Computed values

With r²SCAN, we obtain for BeGa2SiAs4 (I-42m, tetragonal) an energy of formation of -0.36 eV/atom.
With r2SCAN+rVV10 with HSE06 band edges, we obtain for platinum diselenide monolayer contacted by AuIn2(111) (remark: this method failed a lab check: a barrier's change between two contacts, against spectra) an electron barrier of 0.788 eV and a hole barrier of 0.953 eV.
Calculations on the interface between tungsten carbide and InGaAs2(001) with r2SCAN with HSE06 band edges (remark: this method failed a lab check: a barrier's change between two contacts on one III–V crystal; this method failed a lab check: a barrier's change between two nitrides or other such compounds on Si or Ge) yield an electron barrier of -0.0968 eV and a hole barrier of 0.616 eV.
Calculations on AlInP2(100) [zincblende (110)] on top of barium calcium tungstate (001) with r2SCAN+rVV10 with HSE06 band edges yield a valence offset (film less substrate) of 2.33 eV and a conduction offset (film less substrate) of 0.269 eV.
Calculations on a film of zirconium dihydride (101) on gallium fluoride (10-11), coincidence cell 2 with r2SCAN+rVV10 (remark: this method failed a lab check: work of separation) yield a work of separation of 1.42 J/m².
With r2SCAN+rVV10, we obtain for a film of Zr3Te(100) on beryllium selenide (100) (remark: this method failed a lab check: work of separation) a work of separation of 1.67 J/m².
Calculations on Ca3MgHf3ZrO12 (P1) with G₀W₀@r2SCAN (with r2SCAN's spin-orbit coupling added) yield a computed least direct gap by G0W0 with spin-orbit coupling of 6.63 eV and a computed excess of the least direct gap over the band gap by G0W0 with spin-orbit coupling of 0.00 eV.
Calculations on a film of sodium bromide (100) on lanthanum copper oxyselenide (102) with r2SCAN+rVV10 yield a work of separation of 0.614 J/m², a shortest distance across of 2.33 Å and an interface dipole of -0.393 eV.
With r2SCAN+rVV10 with HSE06 band edges, we obtain for potassium chloride (100) on top of Ca4P2O(001) a valence offset (film less substrate) of -4.20 eV and a conduction offset (film less substrate) of 0.358 eV.
Calculations on the β-Ga2O3/β-(AlxGa1−x)2O3 (x = 0.75) heterojunction grown on β-Al0.75Ga1.25O3(−201) with a dielectric-dependent hybrid with spin–orbit coupling (remark: this method failed a lab check: barrier for holes) yield a hole barrier from the first layer into the second of 0.398 eV.
With r2SCAN+rVV10, we obtain for Pm-3m CsCl(110) on Fm-3m Na2Te(110) a work of separation of 0.257 J/m², a shortest distance across of 2.74 Å and an interface dipole of -1.27 eV.
Calculations on the interface between gadolinium and cadmium selenide (0001) with r²SCAN yield an interface energy of -3.01 J/m².
Calculations on wurtzite zinc(II) oxide (P6_3mc, hexagonal) with r²SCAN yield a computed least direct gap of 1.24 eV. Experiment gives it a band gap of 3.2 eV (300 K).
With r2SCAN+rVV10 with HSE06 band edges, we obtain for monolayer TiS3 on TiS2 (remark: this method failed a lab check: a barrier's change between two contacts, against spectra) an electron barrier of 0.888 eV and a hole barrier of 0.227 eV.
Calculations on calcium fluoride (111) contacted by nickel monosilicide (001) with r2SCAN+rVV10 with HSE06 band edges (remark: this method failed a lab check: a barrier's change between two metals on one substrate) yield an electron barrier of 2.82 eV and a hole barrier of 6.68 eV.
With r2SCAN+rVV10 with HSE06 band edges, we obtain for dicalcium aluminate (010) on top of trigonal silica(10-10) a valence offset (film less substrate) of 2.24 eV and a conduction offset (film less substrate) of -0.338 eV.
With r²SCAN, we obtain for MnFe6CoRhPt (P4mm, tetragonal) a volume of 12.6 Å³/atom.
With r2SCAN+rVV10, we obtain for P63mc CdS(10-10) on I-42m Ag2ZnSnS4(103) a work of separation of 0.584 J/m², a shortest distance across of 2.32 Å and an interface dipole of -0.0740 eV.
Calculations on a film of lithium chloride (100) on calcium sulfate (010) with r2SCAN+rVV10 yield a work of separation of 0.348 J/m², a shortest distance across of 2.09 Å and an interface dipole of 0.201 eV.
Calculations on AlInAs2(100) [zincblende (110)] on top of titanium trisulfide (001) with r2SCAN+rVV10 with HSE06 band edges yield a valence offset (film less substrate) of -0.540 eV and a conduction offset (film less substrate) of -0.228 eV.
With r2SCAN+rVV10, we obtain for a film of sodium chloride (100) on strontium peroxide (001) a work of separation of 0.281 J/m², a shortest distance across of 2.63 Å and an interface dipole of 0.352 eV.
With r²SCAN, we obtain for HfTiFe2Sb2 (P-4m2, tetragonal) (remark: the magnetic order is undecided) a net moment of 0.00 μB/atom.
Calculations on K2NiF4-type barium orthostannate (partner: Au(111)) with r²SCAN yield a work of adhesion to Au(111) by r2SCAN of 0.32 J/m², a wetting ratio with Au(111) by r2SCAN of 0.19 and an energy of the interface with Au(111) by r2SCAN of 1.09 J/m².
With a dielectric-dependent hybrid with spin–orbit coupling, we obtain for the β-Al0.5In0.25Ga1.25O3/β-Al1.25In0.25Ga0.5O3 heterojunction grown on β-AlIn0.5Ga0.5O3(−201) (remark: this method failed a lab check: barrier for holes) a hole barrier from the first layer into the second of 0.328 eV.
With r2SCAN+rVV10, we obtain for a film of aluminum(100) on sodium iodide (110), coincidence cell 4 a shortest distance across of 3.23 Å and an interface dipole of 0.431 eV.
With r2SCAN+rVV10 with HSE06 band edges, we obtain for SrSi6N8(010) on top of trigonal silica(10-10) a valence offset (film less substrate) of 2.18 eV and a conduction offset (film less substrate) of -1.24 eV.
With r2SCAN+rVV10, we obtain for a film of cadmium(10-10) on boron phosphide (100), coincidence cell 2 a shortest distance across of 2.30 Å and an interface dipole of -1.42 eV.
With r²SCAN, we obtain for WTe3O12 (R-3, rhombohedral) an electronic permittivity by r2SCAN of 4.96.
Calculations on strontium fluoride (110) on top of AlInAs2(112) [zincblende (110)], coincidence cell 2 with r2SCAN+rVV10 with HSE06 band edges yield a valence offset (film less substrate) of -5.68 eV and a conduction offset (film less substrate) of 1.99 eV.
Calculations on Fm-3m RbCl(100) on I4/mmm Na4OI2(001) with r2SCAN+rVV10 yield a work of separation of 0.287 J/m², a shortest distance across of 3.21 Å and an interface dipole of -0.854 eV.
Calculations on strontium sulfide (100) contacted by Nb3Si2(100) with r2SCAN+rVV10 with HSE06 band edges (remark: this method failed a lab check: a barrier's change between two metals on one substrate) yield an electron barrier of 0.204 eV and a hole barrier of 3.21 eV.
Calculations on BeGeN2 (R3m) with r2SCAN+rVV10 yield a net moment of 0.00 μB/atom.